Within r2SCAN+rVV10//rev-vdW-DF2, the surface reaction SiH2Cl2_ad → SiH2Cl_ad + Cl_ad on Si-terminated WSi2(112) (tetragonal phase) in the presence of 18.5 coadsorbed W per nm² (1.24 nm² cell) (remark: the same calculation in rev-vdW-DF2 missed its lab check on clean surfaces' barriers; the surface itself rearranges; an adsorbed state may be short-lived; it may split as it lands; the layer is metastable; only an estimate, as no saddle converged; further bonds break past the saddle) is found to have an activation barrier from the adsorbed reactant of 0.01 eV.

the third transition state in the aqueous cleavage of the Si-H bond of Si(SiH3)F2-H (a cluster model of silicon) by NH2O⁻ (3 further explicit waters, etchant at 1 mol/L, associative path; at this point: Si-H breaks and H transfer) was studied in B3LYP-D4/C-PCM, where its Si-H distance (bond to the leaving group) equals 1.825 Å and its magnitude of the imaginary frequency equals 916 cm-1.

a free-standing (001) film of 6 cation layers cut from monoclinic (P21/c) ZrO2 (2×1 cell, bare, doped with 1 Sr for Zr and 1 O vacancy per 54 Å² cell, dopants in the middle layers) was studied in r2SCAN+rVV10 (remark: not checked against measurements; the doped film is only metastable), where its mean change on doping in the bond vectors of cation layer 1 (counted from the surface, mean of both faces) equals 0.15 Å, its mean change on doping in the bond vectors of cation layer 2 (counted from the surface, mean of both faces) equals 0.29 Å and its mean change on doping in the bond vectors of cation layer 3 (counted from the surface, mean of both faces) equals 0.48 Å.

An N atom (bonded to 2 H, and to 2 W of the surface) of intact adsorbed NH2 on bare W(110) (coverage 0.88 per nm²) was studied in r2SCAN on r2SCAN+rVV10 geometries (remark: at best metastable, as a reacted form is lower), where its Bader charge of N (ground state) equals -1.39 e, its Bader charge of N (with the core hole, counting its charge) equals -1.33 e and its adsorbate's gain of Bader electrons with the core hole (which overstates the charge transfer) equals 0.51.